Computed values

- Mg2NiAg (P4/mmm, #123): DFT (r2SCAN) density of states within about 0.2 eV of the Fermi energy 0.443 states/eV per atom, mean Fermi speed 6.789 10⁵ m/s
- PtPdSi4 (P4/mmm, #123): r²SCAN+SOC density of states within about 0.2 eV of the Fermi energy 0.280 states/eV per atom
- Pd2Cu (I4/mmm), on the lattice of Au2Cu: MS2 density of states within about 0.2 eV of the Fermi energy 1.409 states/eV per atom, mean Fermi speed 2.765 10⁵ m/s
- LaRu2Sb2 (I4/mmm, #139): WC+SOC density of states within about 0.2 eV of the Fermi energy 0.515 states/eV per atom